Simulation summary

DFT (LDA) predicts that InLiO (#123) (-0.8% isotropic strain within the (110) plane) has a lowest optical phonon at the zone centre (negative if imaginary) of 62.10 cm⁻¹.
MACE-MPA-0 (machine-learned potential) predicts that Li2AgSb (Cmcm) has a lowest optical phonon at the zone centre (negative if imaginary) of 35.13 cm⁻¹.
rev-vdW-DF2 gives GaGe₂SbTe₅ (#156) (+0.75% isotropic strain within the (0001) plane) a strain normal to the (0001) plane of -0.876 %.
DFT (r2SCAN) predicts that F₁₂K₄MnPt (#166) has a net magnetic moment of 0.17 μB/atom.
hybrid DFT (HSE06) gives Fe2TaNbO8 (Imm2) (remark: not the ground state) a largest spin moment on one atom of 4.251 μB.
rSCAN gives O₆Pb₂SnTi (#123) a calculated smallest direct gap of 2.682 eV.
DFT (r2SCAN) predicts that corundum O₃V₂ (remark: doubtful) has a density of states within about 0.2 eV of the Fermi level of 0.507 states/eV per atom and a spin polarisation near the Fermi level of 37.18 %.
DFT (PBEsol) predicts that B-Ta2O5 (C2/c) (+2.4% biaxial strain in the (001) plane, other dimensions held) has a hole mass (harmonic mean over directions) of 4.480 m_e, an energy relative to the unstrained cell of 13.74 meV/atom and a mean in-plane stress, positive in tension of 7.810 GPa.
As measured, Ag2O (Pn-3m) has a formation enthalpy of -31.1 kJ/mol (298.15 K). DFT (LDA) gives cubic Ag2O (Pn-3m) (remark: doubtful: it includes the strain energy of another functional's geometry) a formation energy of -0.08 eV/atom.
MACE-MPA-0 (machine-learned potential) predicts that BaZrTe3 (P63/mmc) has a volume of 34.3 Å³/atom.
DFT (r2SCAN) predicts that AuBiCoIn (#31) (shear strain of +1.5% between the [001] and [010] directions) has a density of states within about 0.2 eV of the Fermi level of 0.550 states/eV per atom, an energy relative to the unstrained cell of 0.479 meV/atom and a shear stress of 0.508 GPa.
MACE-MPA-0 (machine-learned potential) predicts that AsAuNSc (#160) (under 3 GPa pressure) has a volume of 18.9 Å³/atom.